Computed values

OsNa3O6 (space group #4) by r²SCAN (remark: the magnetic order is undecided) → maximum on-site magnetic moment 0.77 μB, saturation magnetization 0.09 T, energy advantage of parallel spin alignment over the best alternative arrangement 0.0 meV per magnetic atom